When ordered Cd$_{0.25}$Hg$_{0.25}$Zn$_{0.5}$S (P3m1) is calculated with DFT (PBE), the hole mass (harmonic mean over directions) is 0.353 m_e.

We ran DFT (PBEsol) on ordered MgTe$_{0.25}$S$_{0.25}$Se$_{0.5}$ (P2/m) and found that its hole mass (harmonic mean over directions) is 0.329 m_e and its energy of mixing from Mg2SSe and Mg2TeSe in the R-3m structure is 37.78 meV/atom.